Calculated properties

At the PBE0-D3(BJ) level, the gas-phase reaction W(CO)5(CNMe) → W(CO)5 + CNMe (CNMe: methyl isocyanide) shows a W-C bond distance to the departing ligand in the reactant complex of 2.102 Å, a total Wiberg-Mayer bond order to the leaving ligand of 0.67, a relaxed force constant (1/compliance constant) of the scissile bond of 207 N/m, an atoms-in-molecules (AIM) charge on the leaving ligand in the reactant of -0.09 e and a vertical electronic dissociation energy (unrelaxed fragments) of 235 kJ mol⁻¹.

At the PBE0-D3(BJ) level, the gas-phase reaction WCl5(CO) → WCl5 + CO shows a W-C bond distance to the departing ligand in the reactant complex of 2.174 Å, a total Wiberg-Mayer bond order to the leaving ligand of 0.54, a relaxed force constant (1/compliance constant) of the scissile bond of 128 N/m, an atoms-in-molecules (AIM) charge on the leaving ligand in the reactant of -0.01 e and a vertical electronic dissociation energy (unrelaxed fragments) of 98 kJ mol⁻¹.

At the PBE0-D3(BJ) level, the gas-phase reaction WEt6 → WEt5 + Et shows a W-C bond distance to the departing ligand in the reactant complex of 2.204 Å, a total Wiberg-Mayer bond order to the leaving ligand of 0.81, a relaxed force constant (1/compliance constant) of the scissile bond of 167 N/m, an atoms-in-molecules (AIM) charge on the leaving ligand in the reactant of -0.33 e and a vertical electronic dissociation energy (unrelaxed fragments) of 247 kJ mol⁻¹.